We ran DFT (PBEsol) on InSbO3 (Pna21) and found that its electron effective mass is 1.10 m_e.
We ran HSE06 hybrid DFT on PbGe₂Si₅ (Pmm2) and found that its electron effective mass is 0.26 m_e.
We ran r2SCAN+rVV10 on Ag₂WTe₄ (I4̄2m) and found that its electron effective mass is 0.65 m_e.
We ran r2SCAN meta-GGA on InAl4Sb5 (R3m) (remark: doubtful) and found that its electron effective mass is 0.27 m_e.
When Zn3SeTe2 (P63mc) is calculated with SOGGA, the electron effective mass is 0.10 m_e.
We ran mBJ on K₃Ta₂BiO₉ (P3̄m1) and found that its electron effective mass is 0.46 m_e.
When Rb₆H₄IBr (C2/m) is calculated with r2SCAN+rVV10, the electron effective mass is 0.49 m_e.
When BaCdH₂O₂At₂ (Cm) is calculated with DFT-LDA, the electron effective mass is 0.26 m_e.